Computed values

Task: estimate the r2SCAN+rVV10 result for FeRhCoSi in No. 216.
Answer: magnetic moment 1.40 μB/atom

Task: estimate the TPSSh result for KLa2FeO6 in No. 148.
Answer: magnetic moment 0.30 μB/atom

Task: estimate the HSE06 result for ZrVNi2Ge4 in P4mm (on the lattice of ZrTiNi2Ge4).
Answer: magnetic moment 0.35 μB/atom

Task: estimate the r2SCAN+rVV10 result for InTi2AlSb4 in R3m.
Answer: magnetic moment 0.27 μB/atom